crystal	system	functional	remark	portion of the band attributable to the stated motion [%]
a-SiO2 surface at a coverage of 4.1 OH/nm²	band of the bend of OH bonded to Si (mixed with the Si-O stretch of OH bonded to Si; motion of the slab's own bonds; the lower in wavenumber of 2 such; one mode per cell) at the reacting site before the step O-H* + SiPh(OMe)3 → O-SiPh(OMe)2* + MeOH, 1.5 nm² cell	r2SCAN+rVV10	one small patch, and a learned potential made the glass; less sure, as it couples to atoms that were held	62